When Be3MgGe4P8 in C2 is calculated with DFT (PBEsol), the volume is 18.4 Å³/atom.
We ran TASK on a GaAu2Zr(110) slab in Fm-3m (slab thickness = 9.3 Å) and found that its work function is 4.27 eV.
When an Al4Ru5Ti(110) slab in P4/mmm (slab thickness = 6.4 Å) is calculated with hybrid DFT (HSE06), the density of states within about 0.2 eV of the Fermi level is 0.509 states/eV per atom.
When SnPbK2GeSe4 in Cm is calculated with B3PW91 (remark: doubtful: it includes the strain energy of another functional's geometry), the energy of mixing from K2PbSn2Se4 and K2PbGe2Se4 in the C2/m structure is -4.881 meV/atom.
We ran hybrid DFT (HSE06) on a CaO2(100) slab in Pna2_1 (slab thickness = 7.0 Å) and found that its ionization energy is 5.33 eV.
We ran TM on a neutral vacancy on the sodium sublattice in IrNa2F6 in P-31m (supercell size: 27 atoms) and found that its net spin moment of the cell is 4.002 μB and its largest spin moment on one atom is 0.915 μB.
When a Rh3Ti(10-10) slab in P6_3/mmc (slab thickness = 9.4 Å) is calculated with hybrid DFT (HSE06) (remark: doubtful: it includes the strain energy of another functional's geometry), the surface energy is 2.49 J/m2.
We ran hybrid DFT (HSE06) on an In2Cu3Pd4(010) slab in C2/m (slab thickness = 4.0 Å) and found that its work function is 4.66 eV.
We ran WC on In2Ga5P2As5 in P1 and found that its computed widest gap near the Fermi level is 0.343 eV and its computed gap between filled and empty levels is 0.343 eV.
We ran hybrid DFT (HSE06) on a ScBa2O4(001) slab in I4/mmm (slab thickness = 6.6 Å) and found that its work function is 4.59 eV.
We ran DFT (PBEsol) on FeCu4Se4 in I-42m and found that its volume is 18.7 Å³/atom.
When a SnAu2Ba2(100) slab in Immm (slab thickness = 7.1 Å) is calculated with hybrid DFT (HSE06), the work function is 2.68 eV.
When Pb6SSe2Te3 in P3m1 is calculated with r²SCAN+rVV10, the computed widest gap near the Fermi level is 0.629 eV and the computed gap between filled and empty levels is 0.629 eV.
When a (100)-oriented film of AlPt8 (approx. thickness: 8 Å, orientation: {110} (parent cubic basis), substitution: Pd for outermost Pt) is calculated with DFT (PBEsol), the mean distance to the nearest neighbour is 2.676 Å, the height between the outermost atoms is 6.781 Å and the distance from a replaced site to the nearest atom of the rest of the film is 2.635 Å.
We ran HISS on Cs2PdSe2 in Pbam and found that its bulk modulus is 29 GPa.
We ran GW (G0W0 from HSE06) on CrRbC2O6 in R-3 and found that its computed widest gap near the Fermi level is 6.427 eV and its computed gap between filled and empty levels is 6.427 eV.
When a (100) film of CoGe2 (about 7 Å thick) is calculated with DFT (r2SCAN), the work function is 4.75 eV.
When an AuV8(101) slab in I4/mmm (slab thickness = 5.8 Å) is calculated with DFT (PBEsol), the density of states within about 0.2 eV of the Fermi level is 1.653 states/eV per atom.
When Sc5Si3 in I4/mcm is calculated with DFT (r2SCAN), the volume is 19.3 Å³/atom.
When a ZrK2F6(110) slab in C2/c (slab thickness = 11.3 Å) is calculated with r²SCAN+SOC, the surface energy is 0.35 J/m2.
We ran hybrid DFT (HSE06) on calcium at the sodium position (site 1 of 2) in PbAgNa2Cl6 in R3 (1-in-8 replacement) (remark: doubtful: it includes the strain energy of another functional's geometry) and found that its substitution energy is -3.94 eV.
We ran DFT (PBEsol) on Ga2SiS in I-42d and found that its elastic constant C44 is 45.54 GPa, its Poisson's ratio (Hill average) is 0.280, its longitudinal speed of sound in a polycrystal is 5.524 km/s, its transverse speed of sound in a polycrystal is 3.055 km/s and its elastic Debye temperature is 363.1 K.
When a neutral vacancy on the scandium sublattice (site 3 of 3) in InAg4Sc5 in P4/mmm (supercell size: 40 atoms) is calculated with DFT (r2SCAN) (remark: doubtful: the result may have an error that comes from the set-up or the analysis), the mean outward shift of the defect site's first shell of neighbours is -0.054 Å.
We ran hybrid DFT (HSE06) on neutral lanthanum on the yttrium site in YLaSbO2 in I4mm (supercell size: 25 atoms) and found that its density of states within about 0.4 eV of the Fermi level is 0.137 states/eV per atom.